First-principles data

Within HSE06, copper on the zirconium site in monoclinic ZrO₂ (charge 0, spin 1/2, about C1 symmetry, nucleus: Cu with 4 O at 1.81 to 1.89 Å, part of the defect, 3.07 Å from the atom with the most spin) (remark: not checked against measurements) is found to have a ⁶³Cu quadrupole coupling constant C_Q of 99.7 MHz and a nuclear quadrupole coupling asymmetry η of 0.15. a 4-layer stack of BN in Ab Bc Ca Bc stacking (site order: bottom to top, uppercase = anion) was studied in optB86b-vdW (remark: not checked against measurements), where its V_2 − V_1 (mean electrostatic potential at each layer's atoms, layers numbered from the bottom) equals 163.0 mV, its V_3 − V_2 (mean electrostatic potential at each layer's atoms, layers numbered from the bottom) equals 139.7 mV and its V_4 − V_3 (mean electrostatic potential at each layer's atoms, layers numbered from the bottom) equals -156.7 mV. The etch step (*Si)2(*SiF)SiF + H2O(g) → (*Si)2(*SiF)Si(OH) + HF(g) (H2O replacing F) on (100) silicon with a 2×1 dimer reconstruction and every dimer atom singly F-terminated (in-plane cell area of 1.18 nm²) was studied in r2SCAN+rVV10, where its dipole change Δμ per cell along the outward surface normal (TS minus starting surface) equals 0.50 e Å, its Hirshfeld charge at the saddle point on the Si atom taking part in the reaction equals 0.17 e, its Hirshfeld charge at the saddle point on the F atom taking part in the reaction equals -0.23 e, its Hirshfeld charge at the saddle point on the O atom taking part in the reaction equals -0.15 e, its Hirshfeld charge at the saddle point on the H atom taking part in the reaction equals 0.14 e and its Δμ per cell along the outward normal (final minus initial surface, any gaseous product removed) equals 0.24 e Å. Within r2SCAN+rVV10, a free-standing (10-10) film of 2 cation layers cut from hexagonal (P-3m1) La2O3 (indexed with a = 3.9 Å, b = 3.9 Å, c = 6.1 Å, no adsorbates) (remark: not checked against measurements; it may have no barrier to the lower form; only metastable; the k-mesh can miss a band edge) is found to have a mean IE of the two faces of 5.33 eV, a χ (mean of both faces) of 2.11 eV and a calculated energy band gap (counting any surface states) of 3.23 eV. Within r2SCAN+rVV10, an S atom (in C4H4S; bonded to C, and to 2 Mo of the surface) of reacted thiophene (rearranged) on bare Mo(110) (coverage 0.89 per nm²) (remark: other products may be lower) is found to have a d(S–C) of 1.79 angstrom, a minimum S–Mo bond distance to the substrate of 2.39 angstrom, a longest S–Mo bond length to the surface of 2.45 angstrom and a height above the topmost non-hydrogen atom of the adsorbate-free surface of 2.0 angstrom. the gas-phase ion-pair formation e⁻ + BMe2F → BMeF⁺ + CH3⁻ + e⁻ was studied in PBE0-D3(BJ)//ωB97X-D3(BJ) (remark: not checked against measurements), where its thermodynamic threshold (T = 0 K) equals 11.48 eV. gaseous RuMeF (name: fluoro(methyl)ruthenium) was studied in r2SCAN-D4//ωB97X-D3(BJ), where its E(triplet) − E(quintet) equals 0.37 eV. Within HSE06, platinum on the gallium site in monoclinic ZnGaInO₄ (space group P2/m) (ordered cation sublattice, most stable configuration taken separately for each charge state) (remark: not checked against measurements) is found to have an E(0/−) - E_VBM of 2.44 eV, a linear pressure coefficient of ε(0/-1) − E_VBM of 10 meV/GPa and a pressure coefficient of E_C − ε(0/-1) of 13 meV/GPa. Within scalar-relativistic CCSD(T), the isolated neutral Na–Ni diatomic system (lowest state found, referenced to the free atoms) (remark: not checked against measurements) is found to have a two-body interaction energy at 1.1 Å separation of 28.56 eV, a two-body interaction energy at 1.2 Å separation of 17.40 eV, a two-body interaction energy at 1.3 Å separation of 10.75 eV, a two-body interaction energy at 1.4 Å separation of 6.725 eV, a two-body interaction energy at 1.5 Å separation of 4.210 eV and a two-body interaction energy at 1.6 Å separation of 2.565 eV. Within ωB97M-V/SMD//B3LYP-D4 with 12 explicit outer waters and a learned potential's vibrations, the aqueous conversion of [GeF(OH)3(H2O)] (trigonal bipyramidal, singlet) to [GeF(OH)3] (tetrahedral, singlet) (liquid water as the balancing species) (remark: not checked against measurements; unsure by about 10 kJ/mol) is found to have a standard-state Gibbs free energy change (25 °C) of 16.0 kJ/mol. the aqueous cleavage of the Ge-O bond of Ge(OH)2F-OGe(OH)3 (a cluster model of GeO2) by OH⁻ (3 further explicit waters, etchant at 1 mol/L, associative path) was studied in ωB97M-V/SMD//B3LYP-D4 (remark: this method missed its lab check), where its ΔG‡ at 25 °C (maximum rise in G from the reactants or any prior minimum) equals 57.6 kJ/mol and its log₁₀(k_TST/s⁻¹) per bond (25 °C, [etchant] = 1 M) equals 2.7. Within HSE06 (partly with r2SCAN force constants) + T-matrix and Boltzmann transport, iodine on the carbon site in 3C-SiC (space group F-43m) (q = +3, without phonon-carrier scattering) (remark: the same calculation in r2SCAN missed its lab check on dopants that give free carriers; the defect's scattering is probably a little low; may not be converged in the phonon mesh; from a small supercell, whose images affect the defect strongly) is found to have a threshold defect concentration (10% decrease in lattice thermal conductivity κ_lat, 300 K) of 1.4e+18 cm^-3 and a threshold defect concentration (50% decrease in lattice thermal conductivity κ_lat, 300 K) of 3.4e+19 cm^-3. the reaction PF₂Br(g) + e⁻ → PFBr(g) + F⁻(g) was studied in r2SCAN-D4//ωB97X-D3(BJ) (remark: not checked against measurements), where its thermodynamic threshold (T = 0 K) equals 1.87 eV. Within PBEsol, the band of the antisymmetric Hf-O stretch of OH bonded to two Hf (mixed with the skeletal bend at Hf bonded to seven O; one mode per cell) at the reacting site after the step O-H* + HfI4 → O-HfI3* + HI on hydroxylated monoclinic HfO2(-111), with 2.3 terminal OH and 2.3 bridging OH per nm² (1.3 nm² cell) (remark: not checked against measurements; the product may have lower forms; less sure, as it couples to atoms that were held) is found to have an I_IR per cell (E ⊥ surface) of 0.3 km/mol. Within HSE06 ΔSCF on r2SCAN+rVV10 geometries, a Ru atom (in a molecule with no bond to the surface; bonded to 10 C) of intact adsorbed (2,4-dimethylpentadienyl)(ethylcyclopentadienyl)ruthenium on α-cristobalite SiO2(101) with 4.9 single silanols per nm² (coverage 0.61 per nm²) (remark: not checked against measurements; less sure for a transition metal in a compound) is found to have a core-level Ru 3d5/2 binding-energy shift (relative to Ru bonded to 10 C in gaseous Ru(EtCp)(dmpd)) of 0.38 eV. Within transition-state theory on r2SCAN-D4//PBE0-D3(BJ), the gas-phase reaction Zn(OEt)2 + H2O → Zn(OH)(OEt) + EtOH (remark: not checked against measurements; the saddle lies below the separated products; the reactants first form a complex; the barrier from the reactants' complex may be much higher) is found to have a log10 of the pseudo-first-order rate constant in s⁻¹ at 100 Pa of co-reactant and 200 °C of 5.3, a log10 of the pseudo-first-order rate constant in s⁻¹ at 100 Pa of co-reactant and 300 °C of 4.7 and a log10 of the pseudo-first-order rate constant in s⁻¹ at 100 Pa of co-reactant and 400 °C of 4.4. A Ga atom (neighbours O at 1.91, 1.92, 1.94, 2.04 and 2.10 Å; nearest metal Ga at 2.98 Å; 4.47 Å from the defect) at an O vacancy (charge +1; the missing O was bonded to 3 Ga; nearest metals Ga at 1.7 Å, Ga at 2.0 Å, Ga at 2.8 Å, Ga at 3.1 Å and Ga at 3.4 Å) in amorphous Ga2O3 was studied in LAK on r2SCAN geometries (remark: not checked against measurements; a learned potential made the glass; it may ionize in a larger cell; the isotropic part lacks core polarization; this form is never the stable one in HSE06), where its isotropic hyperfine parameter for ⁶⁹Ga equals 452 MHz, its ⁶⁹Ga principal hyperfine coupling (smallest in magnitude) equals 442 MHz, its principal value of A(⁶⁹Ga) with the second-largest magnitude equals 442 MHz and its ⁶⁹Ga hyperfine principal value (largest in magnitude) equals 470 MHz. Within ωB97X-D3(BJ), the gas-phase oxygen transfer Pt(CH3)2(cod) + N2O → PtO(CH3)2(cod) + N2 (cod: 1,5-cyclooctadiene) (remark: a species has a lower, rearranged form) is found to have an entropy of reaction at 298 K and 1 bar of 0.0 J/(mol K) and a ΔZPE of reaction of -3.2 kJ/mol. An O atom (bonded to 2 Ga and 1 Zn; 2.92 Å from the defect) at an O vacancy holding two H (charge 0; as two H on metals; the missing O was bonded to 1 In, 1 Ga and 2 Zn; nearest metals Zn at 2.0 Å, Zn at 2.0 Å, Ga at 2.5 Å, In at 2.8 Å and Zn at 3.1 Å) in amorphous In-Ga-Zn oxide (In:Ga:Zn = 2:1:2) was studied in LAK on r2SCAN geometries (remark: such values missed their lab check; a learned potential made the glass; includes a lasting rearrangement of the glass), where its ¹⁷O C_Q equals 5.22 MHz. the surface reaction N₂H₄(ads) → 2 NH₂(ads) on Ru(0001) with 1.9 preadsorbed Cp ligands per nm² (A = 1.59 nm²) was studied in RPBE//rev-vdW-DF2, where its intrinsic activation energy of the surface step, from the adsorbed reactant equals 0.20 eV and its activation barrier for the back reaction starting from separately adsorbed products equals 2.04 eV. As on Ir's site at the coherent twin boundary on (111) in Ir (space group Fm-3m) was studied in RPBE on r2SCAN geometries (remark: not checked against measurements), where its segregation energy at the site closest to the fault plane (negative = bound) equals -0.168 eV. polar orthorhombic ZrO₂ (space group 29) with cation-site Y at 6.25% and compensating O vacancies on 1.56% of the O sublattice ((001)-oriented film at -2% biaxial strain, single Zr₃₀Y₂O₆₃ special quasirandom structure, lowest unconstrained polarization-switching path found for 32 formula units) was studied in HSE06 on r2SCAN+rVV10 geometries, where its calculated energy band gap (at the transition state) equals 5.23 eV. Within r2SCAN+rVV10 with HSE06 band edges, Ta on Al's site in AlSb (space group F-43m) (remark: such peaks were too low in GaN) is found to have a PL peak position for radiative electron capture by the +1 charge state of 1.20 eV. Hf₀.₅Zr₀.₅O₂, tetragonal, S.G. P42/nmc, cation sites 3.12% Sc and 3.12% P (no applied stress, one SQS realization with cell contents Hf₁₅Zr₁₅ScPO₆₄) was studied in LDA (remark: the same calculation in r2SCAN+rVV10 missed its lab check; functionals disagree widely), where its ⟨ε^S⟩, static relative permittivity equals 40.4, its lowest principal low-frequency permittivity at constant strain, electronic plus ionic equals 24.9, its middle principal static relative permittivity at fixed strain equals 47.2 and its greatest principal value of the static relative permittivity tensor at zero strain change equals 49.1. the reaction cyclo[CH2CH2CH2CH2CH]* → cyclo[CH2CH2CH2CHCH]* + H* on Si-terminated C54-TiSi2(111) was studied in optB88-vdW//rev-vdW-DF2 (remark: not checked against measurements), where its ΔE_r (each adsorbed species calculated separately) equals 0.41 eV. Within transition-state theory on rev-vdW-DF2//r2SCAN+rVV10, the reaction [C5H7O2]* + Mo(PhEt)2 → [C5H7O2]Mo(PhEt)* + PhEt (Mo(PhEt)2 = bis(ethylbenzene)molybdenum) at a full inhibitor layer of acetylacetone (enol) (bound by Hacac → C5H7O2* + ½ H2; 3.4 per nm²) on bare TiN(100) (1.78 nm² cell, gas at 10 Pa) (remark: not checked against measurements; a higher saddle may lie on the way; from a constrained structure, not a true saddle; the separated products may be too high; with estimated vibrations) is found to have a log10 of the site-normalized net reaction rate in s⁻¹ at 150 °C, with competing channels neglected of -47.9, a log10 of the site-normalized net reaction rate in s⁻¹ at 250 °C, with competing channels neglected of -39.1 and a log10 of the site-normalized net reaction rate in s⁻¹ at 350 °C, with competing channels neglected of -33.1. Within CCSD(T)//ωB97X-D3(BJ), the gas-phase ligand exchange AlCl3 + BH3 → AlHCl2 + BH2Cl (remark: not checked against measurements) is found to have an enthalpy of reaction at 298 K of 49.0 kJ/mol. the second intermediate in the aqueous oxidation of the Si-Si bond of SiF-Si at a corner of a ten-atom cage cut from silicon and capped with H, as on a (111) face (a cluster model of silicon) by HO2⁻ (3 further explicit waters, etchant at 1 mol/L, multistep oxidation; at this point: with the bond broken and a new group on the center) was studied in B3LYP-D4/C-PCM, where its Si–Si(leaving group) distance equals 3.816 angstrom, its d(Si–O) of the new bond equals 1.653 angstrom and its bond angle between the newly attached and departing groups equals 76 degrees. The band of the symmetric N-H stretch of weakly hydrogen-bonded NH2 bonded to Si (4 modes per cell) at the reacting site before the step N-MoF5* + NH3 → N-MoF4(NH2)* + HF (earlier: MoF6 binds at N-H and loses F as HF; one surface proton had also moved) on β-Si₃N₄(0001) with 6.0 NH₂/nm² and 6.0 NH/nm² (simulation cell of 1.5 nm²) was studied in PBEsol (remark: such values missed their lab check in r2SCAN+rVV10), where its intensity-weighted average harmonic wavenumber equals 3408 1/cm. two H trapped at one O vacancy in amorphous In–Ga–Zn–O with an In:Ga:Zn cation ratio of 1:1:2 (average over sites) was studied in HISS + transition-state theory with r2SCAN prefactors (remark: a learned potential made the glass; not checked against measurements; in r2SCAN it would probably ionise first at some sites), where its log10 of the rate per second for two H on metal sites converting to one H on metal and a hydroxyl, lowest-barrier path, charge 0, at 100 °C equals -3.5, its log10 of the rate per second for two H on metal sites converting to one H on metal and a hydroxyl, lowest-barrier path, charge 0, at 250 °C equals 1.2 and its log10 of the rate per second for two H on metal sites converting to one H on metal and a hydroxyl, lowest-barrier path, charge 0, at 400 °C equals 3.9. A free-standing 2.28 nm thick (110) film of Cu (space group Fm-3m) (18 atomic layers) was studied in RPBE on rescaled r2SCAN geometries, where its electronic density of states at the Fermi energy, N(E_F) equals 0.310 states/(eV atom). Within scalar-relativistic r2SCAN, the isolated neutral Si–Re diatomic system (lowest of the calculated electronic states) is found to have a HOMO energy at 0.6 Å of -4.57 eV, a HOMO energy at 0.7 Å of -4.38 eV, a HOMO energy at 0.8 Å of -4.27 eV, a HOMO energy at 0.9 Å of -4.31 eV, a HOMO energy at 1 Å of -4.42 eV and a HOMO energy at 1.1 Å of -4.18 eV.